Simulation summary

| crystal | space group | theory | remark | heat of formation [eV per atom] |
|---|---|---|---|---|
| tetragonal Au2 Sn1 | I4/mmm | mBEEF | - | -0.1 |
| monoclinic Au1 Cs1 K1 Sb1 | P2$_{1}$/m | r²SCAN+D3(BJ)-ATM | doubtful: it includes the strain energy of another functional's geometry | -0.6 |
| orthorhombic Co5 Nb1 | Cmmm | DFT (LDA) | doubtful: it includes the strain energy of another functional's geometry | -0.1 |
| Zn2CdHgSe4 | I-42m | DFT-PBEsol | - | -0.5 |
| tetragonal Ge2 Nb1 V2 Zr1 | P4mm | TM | doubtful: the cell isn't fully relaxed | -0.7 |
| tetragonal Rh3 Ti2 Y1 | P4/mmm | MS-B86bl | - | -0.8 |
| hexagonal Ga1 In1 Ni1 Zr6 | P-6 | MS2 | doubtful: it includes the strain energy of another functional's geometry | -0.4 |
| rhombohedral Co1 K1 S2 | R3m | RPA@r²SCAN | - | -0.8 |
| triclinic Cd1 F6 Tl1 | P-1 | r²SCAN+D3(BJ) | - | -1.8 |
| rhombohedral Al2 Ca1 O6 Sn1 | R3 | DFT (r2SCAN) | - | -2.8 |
| cubic Ba1 F6 Th1 | Fm-3m | DFT-PBEsol | - | -4.0 |
| trigonal ordered Si$_{0.4375}$Ge$_{0.5625}$ | P3m1 | PET-OMAD-S (machine-learned potential) | - | 0.0 |